DFT results

NbPtS4 (P-3m1), Br substituting for S (next to 3 Nb), 1 in 16
functional: r²SCAN+D3(BJ)
substitution energy: -0.35 eV

Ca2Zn4Ga3Al (C222), In substituting for Ga (5-fold site), 1 in 9
functional: AM05
remark: doubtful: it includes the strain energy of another functional's geometry
substitution energy: 0.56 eV

Y$_{3}$Pd$_{8}$Au (No. 8), copper substituting for palladium (CuPd) (site 4 of 4), 1 out of 24
functional: PET-MAD-S 1.6 (machine-learned potential)
substitution energy: 0.26 eV

monoclinic Sc$_{2}$O$_{3}$, cadmium substituting for scandium (CdSc) (site 2 of 3), 1 out of 18
functional: PET-OMat-S (machine-learned potential)
substitution energy: 7.07 eV

UIr$_{2}$Si$_{2}$ (No. 139), hafnium substituting for uranium (HfU), 1 out of 6
functional: r2SCAN meta-GGA
remark: doubtful: it includes the strain energy of another functional's geometry
substitution energy: 0.36 eV

Heusler Co$_{2}$MnGa, indium substituting for manganese (InMn), 1 out of 8
functional: r2SCAN meta-GGA
substitution energy: 1.62 eV

Na$_{3}$MoCl$_{6}$ (No. 163), vanadium substituting for molybdenum, 1 out of 4
functional: BEEF-vdW
substitution energy: -1.35 eV

2H-WTe$_{2}$, sodium substituting for tungsten (NaW), 1 out of 8
functional: r²SCAN+rVV10
substitution energy: 1.72 eV

fluorite-type PtSn2 (Fm-3m), Zr substituting for Sn, 1 in 16
functional: MACE-MPA-0 (machine-learned potential)
substitution energy: -1.31 eV

TiCoGe (No. 157), molybdenum substituting for germanium (MoGe) (next to 3 Co and 6 Ti), 1 out of 9
functional: MACE-MPA-0 (machine-learned potential)
remark: doubtful
substitution energy: 2.72 eV

La$_{2}$Au$_{3}$ZnGa$_{4}$ (No. 115), indium substituting for gallium (InGa) (site 1 of 3), 1 out of 16
functional: PET-OMat-S (machine-learned potential)
substitution energy: 0.37 eV

TlSe-type InGaSe2 (I4/mcm), Cd substituting for Ga, 1 in 8
functional: AM05
remark: doubtful: it includes the strain energy of another functional's geometry
substitution energy: 0.73 eV